{"formula": "α-UH2O4", "xc": "DFT-r2SCAN", "remark": "doubtful: two programs disagree under PBEsol", "shortest bond length from U to its first coordination sphere [Å]": 1.785, "longest U–X distance (X = first-shell neighbor) [Å]": 1.785}
{"formula": "tetragonal Fe4 Si4 U1", "sg": "I4/m", "case": "under biaxial strain of +1.2% in the (001) plane", "xc": "DFT-PBEsol", "remark": "not the ground state; doubtful", "shortest bond length from U to its first coordination sphere [Å]": 3.028}